According to r2SCAN meta-GGA, Ba2SrWO6 (barium strontium tungsten oxide) (R-3, No. 148) (uniaxially strained by +0.5% along [0001]) has a cell length a of 6.129 angstrom, a c of 14.71 angstrom, a ρ of 6.686 g/cc, an avg. NN distance rNN of 2.139 angstrom, a minimum first-shell coordination distance d_min of Ba of 2.699 angstrom and a distance from Ba to its farthest first-shell neighbor of 3.131 angstrom.

According to DFT (PBEsol), HfZr2SnO8 (hafnium zirconium tin oxide) (Amm2, No. 38) has a cell length a of 3.557 angstrom, a cell parameter along the b axis of 7.193 angstrom, a c of 10.47 angstrom, a ρ of 7.533 g/cc and an avg. NN distance rNN of 2.049 angstrom.

At the DFT (PBE) level, a free-standing 2D crystal of HfZrTaSe6 (hafnium zirconium tantalum selenide) shows a cell length a of 6.368 angstrom, an avg. NN distance rNN of 2.639 angstrom and a thickness d from the bottommost to the topmost atom of 3.229 angstrom.

According to DFT (PBE), PtNi3Si4 (platinum nickel silicide) (Pmc2_1, No. 26) (+3% equibiaxial strain in (001)) has a cell length a of 3.512 angstrom, a cell parameter along the b axis of 11.88 angstrom, a c of 5.143 angstrom, a ρ of 7.486 g/cc, an avg. NN distance rNN of 2.337 angstrom and a minimum first-shell coordination distance d_min of Pt of 2.396 angstrom.